{"formula": "AgMg2GaS4", "sg": "I-42m", "case": "temperature: 900, phases: crystal", "xc": "r2SCAN", "volume of the crystal at 900 K, by ab initio dynamics [Å³ per atom]": 22.64}